Simulation summary

marcasite iron ditelluride (Pnnm, #58), Oᵢ×, 24 atoms/cell by r²SCAN → electronic density of states near the Fermi level (within about 0.4 eV) 0.143 states/eV per atom
HfMoO₈TiZr (P2, #3) by GGA-PBEsol → calculated band gap E_g 0.0 eV
Si2N2O (Cmc21), (110) surface, 18.9 Å film by GGA-PBE → ionization potential (IP) 6.7 eV
K₂NbO₆Sb (Amm2, #38), N_O (next to 2 Nb), 8.33% N substitution by GGA-PBEsol → unit cell dimension a 7.949 Å, unit-cell parameter b 5.673 Å, unit-cell edge length c 5.673 Å, average distance from the dopant site to its 2 nearest neighbors 2.026 Å, ΔV/V (per-atom volumes) 1.012 %